DFT results

1. Mn$_2$GeO$_4$, (010) film, ~14 Å thick, outermost Mn replaced by Co: HISS net magnetization 1.24 μB/atom